Simulation summary

| Compound | System | Method | Remark | Preferred charge state for a Fermi level at the valence band top of amorphous InGaZnO₄ [e] | Stable charge q with the Fermi energy at the amorphous InGaZnO₄ conduction-band edge [e] |
|---|---|---|---|---|---|
| Zn on Si's site near the interface of amorphous SiO₂ on amorphous InGaZnO₄ (model 2) | z = 5.7 Å into a-SiO₂ (z = 0 at interface 2), bonding neighbors: 4 O | TASK | one site in one model; shallow levels aren't counted | 0.00 | -2 |